Formula, Space group, Theory, Remark, Spin moment of Sm [μB], measured
alpha-Sm, R-3m, PBE+D3, 4f moments left out, 0.00, "ordered moment = 0.1 μB (rhombohedral, for Sm)"